Simulation summary

* 4H-silicon carbide in P6₃mc, no. 186, Re_Si center, 4H polytype, hexagonal silicon site, q = +1, 2 unpaired spins, without phonon-carrier scattering, defect density 1e20 cm⁻³, orientation-averaged: PBEsol (partly with r²SCAN force constants) + T-matrix and Boltzmann transport (remark: the same calculation in r2SCAN missed its lab check on dopants that give free carriers; the defect's scattering is probably a little low; leaves out scattering by the defect's spin or reorientation; from a small supercell, whose images affect the defect strongly) κph at T = 200 K 170 W/m-K, κph at T = 400 K 102 W/m-K, κph at T = 600 K 75.5 W/m-K
* diamond-cubic germanium in Fd-3m, no. 227, Te_Ge center, defect charge +1, spin moment 1 μB, 1×10²⁰ defects per cm³, phonon-electron scattering not included: PBEsol (partly with r²SCAN force constants) + T-matrix and Boltzmann transport (remark: the same calculation in r2SCAN missed its lab check on dopants that give free carriers; leaves out scattering by the defect's spin or reorientation; from a small supercell, whose images affect the defect strongly; the host's gap nearly or wholly closes in this functional) κph at T = 200 K 50.1 W/m-K, κph at T = 400 K 26.8 W/m-K, κph at T = 600 K 17.9 W/m-K
* alpha-gallium oxide in R-3c, no. 167, Fᵢ center, charge state -1, free-carrier scattering neglected, defect concentration 1 × 10²⁰ cm⁻³, directionally averaged: r²SCAN + T-matrix and Boltzmann transport (remark: this method missed its lab check on dopants that give free carriers; the defect's scattering is probably a little low) κph at T = 200 K 25.0 W/m-K, κph at T = 400 K 11.1 W/m-K, κph at T = 600 K 7.30 W/m-K
* wurtzite aluminum nitride in P6₃mc, no. 186, Ni_Al center, 1×10²⁰ defects per cm³ in the -2 charge state, 1 unpaired spin each, without phonon-carrier scattering, isotropic average: PBEsol (partly with r²SCAN force constants) + T-matrix and Boltzmann transport (remark: the same calculation in r2SCAN missed its lab check on dopants that give free carriers; the defect's scattering is probably a little low; leaves out scattering by the defect's spin or reorientation; sensitive to a small gap between the defect's levels) κph at T = 200 K 158 W/m-K, κph at T = 400 K 92.2 W/m-K, κph at T = 600 K 67.8 W/m-K
* zinc-blende indium arsenide, La_In center, neutral defects at 1e20 cm⁻³: r²SCAN + T-matrix and Boltzmann transport (remark: this method missed its lab check; the host's gap nearly or wholly closes in this functional) κph at T = 200 K 13.8 W/m-K, κph at T = 400 K 7.89 W/m-K, κph at T = 600 K 5.53 W/m-K
* wurtzite gallium nitride, Sb_Ga center, 1×10²⁰ defects per cm³ in the +1 charge state, 1 unpaired spin each, without phonon-carrier scattering, isotropic average: r²SCAN + T-matrix and Boltzmann transport (remark: this method missed its lab check on dopants that give free carriers; the defect's scattering is probably a little low; leaves out scattering by the defect's spin or reorientation) κph at T = 200 K 77.3 W/m-K, κph at T = 400 K 58.8 W/m-K, κph at T = 600 K 46.8 W/m-K
* zinc-blende GeSi, Cd_Si center, ordered model, q = -2, n_def = 1×10²⁰ cm⁻³, without phonon-carrier scattering: PBEsol (partly with r²SCAN force constants) + T-matrix and Boltzmann transport (remark: the same calculation in r2SCAN missed its lab check on dopants that give free carriers; the real, disordered material conducts heat much less well) κph at T = 200 K 52.6 W/m-K, κph at T = 400 K 30.6 W/m-K, κph at T = 600 K 22.7 W/m-K
* rock-salt magnesium oxide, Cuᵢ center, defect charge +2, spin moment 1 μB, 1×10²⁰ defects per cm³, phonon-electron scattering not included: HSE06 (partly with r²SCAN force constants) + T-matrix and Boltzmann transport (remark: the same calculation in r2SCAN missed its lab check on dopants that give free carriers; the defect's scattering is probably a little low; leaves out scattering by the defect's spin or reorientation; may not be converged in the phonon mesh; rough, as an atom is too loosely held to be harmonic) κph at T = 200 K 34.1 W/m-K, κph at T = 400 K 23.5 W/m-K, κph at T = 600 K 17.0 W/m-K
* baddeleyite-type hafnium oxide, Cr_Hf center, charge state -1, 3 unpaired electrons, free-carrier scattering neglected, defect concentration 1 × 10²⁰ cm⁻³, directionally averaged: HSE06 (partly with r²SCAN force constants) + T-matrix and Boltzmann transport (remark: the same calculation in r2SCAN missed its lab check on dopants that give free carriers; the defect's scattering is probably a little low; leaves out scattering by the defect's spin or reorientation; the host's anharmonic force constants fit less well than usual) κph at T = 200 K 18.5 W/m-K, κph at T = 400 K 8.90 W/m-K, κph at T = 600 K 6.08 W/m-K